{"compound": "amorphous oxide with a metal composition of In:Ga:Zn = 2:1:3", "system": "Zn atom (bonded to 5 O; 3.57 Å from the defect) at an O vacancy holding two H (charge +2; as one H on metal and a hydroxyl; the missing O was bonded to 3 In and 1 Zn; nearest metals In at 2.0 Å, Zn at 2.3 Å, In at 2.4 Å, In at 2.8 Å and Zn at 2.8 Å)", "method": "r2SCAN meta-GGA", "remark": "such values missed their lab check; a learned potential made the glass; the sign means little, as η is near 1", "⁶⁷Zn quadrupolar coupling constant C_Q [MHz]": -14.6, "quadrupolar asymmetry": 0.98}
{"compound": "indium zinc oxide (amorphous, 1 In per 2 Zn)", "system": "Zn atom (bonded to 4 O at 1.97 to 2.04 Å), defect-free, melt-quenched sample 5", "method": "r2SCAN with semicore states", "remark": "such values missed their lab check; a learned potential made the glass", "⁶⁷Zn quadrupolar coupling constant C_Q [MHz]": 22.6}
{"compound": "gallium zinc oxide (amorphous, 1 Ga per 5 Zn)", "system": "Zn atom (bonded to 4 O at 1.88 to 2.27 Å), defect-free, melt-quenched sample 5", "method": "LAK on r2SCAN geometries", "remark": "such values missed their lab check; a learned potential made the glass", "⁶⁷Zn quadrupolar coupling constant C_Q [MHz]": 27.0}
{"compound": "amorphous Ga-Zn oxide (Ga:Zn = 1:1)", "system": "Zn atom (bonded to 4 O; 3.60 Å from the defect) at interstitial H (charge +1; as a hydroxyl; nearest metals Ga at 2.4 Å, Zn at 2.6 Å, Ga at 2.7 Å, Zn at 2.9 Å and Ga at 3.1 Å)", "method": "LAK on r2SCAN geometries", "remark": "such values missed their lab check; a learned potential made the glass", "⁶⁷Zn quadrupolar coupling constant C_Q [MHz]": -20.6}